First-principles data

Pr6Fe13Ag in I4/mcm, No. 140 was studied in r²SCAN, where its V/N equals 19 Å^3/atom.
Ta2AuZn in P4mm, No. 99 was studied in r²SCAN, where its width of the energy range where the principal components of Re ε differ in sign equals 0.00 eV and its average interband contribution to Im(ε) in the 800–2500 nm range equals 39.
Within r²SCAN, FrPuO4 in P4/mmm, No. 123 is found to have an electron effective mass mn* (density of states) of 3.8 m_e, an effective conduction band density of states (300 K) of 1.8e+20 cm⁻³, an energy distance to the next-lowest conduction band with the same spin orientation of 0.14 eV, an effective mass of holes of 2.7 m_e, a hole DOS effective mass of 2.8 m_e and an effective density of states in the valence band at 300 K of 1.2e+20 cm⁻³.
YRh3 in P63/mmc, No. 194 was studied in r²SCAN, where its 450 nm reflectance equals 60 %, its 550 nm reflectance equals 67 %, its 633 nm reflectance equals 68 % and its 650 nm reflectance equals 68 %.